Computed values

- 4H-carborundum (P63mc), Ir interstitial, 4H polytype, charge 0, spin 1/2, about C1 symmetry, nucleus: Si with 3 C at 1.81 to 2.03 Å and 1 Ir at 2.14 Å, 2.87 Å from the atom with the most spin: DFT-HSE06 atomic spin population (Voronoi partitioning) 0.023 electrons, PAW-sphere s spin population of the atom 0.007 electrons, p-orbital spin population in the atom's PAW sphere 0.008 electrons, d contribution to the site's PAW-sphere spin magnetisation 0.001 electrons